Computed values

monoclinic Cu2In2SiS6 (space group No. 9), neutral point defect V_Cu (site 2 of 2), supercell size: 44 atoms, reference: pure elements
functional: r2SCAN
E_form: 0.85 eV

tetragonal ScZrS (space group No. 129), neutral point defect Sc_Zr, supercell size: 24 atoms, reference: pure elements
functional: PBEsol
E_form: -0.21 eV

trigonal HfTaNb (space group No. 156), neutral point defect V_Nb, supercell size: 27 atoms, reference: pure elements
functional: MACE-MPA-0 (machine-learned potential)
E_form: 2.16 eV

tetragonal Rh2CoAl4 (space group No. 123), neutral point defect V_Al, supercell size: 28 atoms, reference: pure elements
functional: optB86b-vdW
remark: doubtful: it includes the strain energy of another functional's geometry
E_form: 2.39 eV

tetragonal ZrWO4 (space group No. 141), neutral point defect Zr_W, supercell size: 24 atoms, reference: pure elements
functional: r2SCAN
E_form: -6.37 eV

cubic HfZr3N (space group No. 221), neutral point defect V_Zr, supercell size: 40 atoms, reference: pure elements
functional: HSE06
remark: doubtful: it includes the strain energy of another functional's geometry
E_form: 4.15 eV

monoclinic Sn7Si5 (space group No. 6), neutral point defect Sn_Si (site 4 of 5), silicon-rich, 24 atoms/cell
functional: LDA
remark: doubtful: it includes the strain energy of another functional's geometry
E_form: -0.47 eV

monoclinic Y2Sc4InN7 (space group No. 12), neutral point defect V_N (next to 5 Sc and 1 Y), supercell size: 42 atoms, reference: pure elements
functional: r2SCAN+rVV10
E_form: 4.15 eV

tetragonal Nb2Fe (space group No. 139), neutral point defect V_Fe, niobium-rich, 27 atoms/cell
functional: HSE06
remark: doubtful: it includes the strain energy of another functional's geometry
E_form: 2.03 eV

cubic Cu7Ge (space group No. 225), neutral point defect V_Ge, germanium-rich, 32 atoms/cell
functional: PBEsol
E_form: 1.47 eV

tetragonal Ca2ScAg3 (space group No. 123), neutral point defect V_Ag (13-fold site), supercell size: 24 atoms, reference: pure elements
functional: PBEsol
E_form: 1.32 eV

tetragonal ScHf4N4 (space group No. 87), neutral point defect V_N, supercell size: 36 atoms, reference: pure elements
functional: PBEsol
E_form: 4.00 eV

tetragonal BaAu2Ga2 (space group No. 139), neutral point defect H_i, supercell size: 25 atoms, reference: pure elements
functional: HSE06
remark: doubtful: it includes the strain energy of another functional's geometry
E_form: -0.01 eV

orthorhombic phosphorus (P) (space group No. 38), neutral point defect V_P (site 1 of 4), supercell size: 24 atoms, reference: pure elements
functional: r2SCAN+rVV10
remark: doubtful: it includes the strain energy of another functional's geometry
E_form: 0.87 eV

alpha-niobium dioxide, neutral point defect V_Nb (site 1 of 2), niobium-rich, 48 atoms/cell
functional: PET-MAD-S 1.6 (machine-learned potential)
E_form: 2.84 eV

BaPtBiO6 (space group P312), neutral Bi interstitial, 27-atom cell, from the pure elements
functional: HSE06
remark: doubtful: it includes the strain energy of another functional's geometry
E_form: -4.95 eV

trigonal Nb5WC3 (space group No. 156), neutral point defect Nb_W, supercell size: 36 atoms, reference: pure elements
functional: HSE06
remark: doubtful: it includes the strain energy of another functional's geometry
E_form: -0.99 eV

SrCu12 (space group C2/m), neutral Cu interstitial, 26-atom cell, Cu-rich
functional: BEEF-vdW
remark: doubtful: it includes the strain energy of another functional's geometry
E_form: 2.28 eV

tetragonal BaAg2BSe4 (space group No. 121), neutral point defect V_B, supercell size: 32 atoms, reference: pure elements
functional: PBEsol
E_form: 2.14 eV

InGa7Te2Se6 (space group P3m1), neutral H interstitial, 48-atom cell, from the pure elements
functional: SCAN+rVV10
remark: doubtful: it includes the strain energy of another functional's geometry
E_form: 1.78 eV

MgZn3Se4 (space group P-43m), neutral Mg vacancy, 32-atom cell, from the pure elements
functional: r2SCAN
E_form: 5.08 eV

D03 Mg3Y, neutral point defect V_Y, yttrium-rich, 32 atoms/cell
functional: TPSS
remark: doubtful: it includes the strain energy of another functional's geometry
E_form: 0.69 eV

monoclinic ordered HfPtSe2.5Te1.5 (space group No. 6), neutral point defect F_i, supercell size: 24 atoms, reference: pure elements
functional: MS1
remark: doubtful: it includes the strain energy of another functional's geometry
E_form: -1.95 eV

Ge3Si2 (space group C2/c), neutral Ge vacancy (site 3 of 3), 50-atom cell, Ge-rich
functional: HSE06
remark: doubtful: it includes the strain energy of another functional's geometry
E_form: 3.91 eV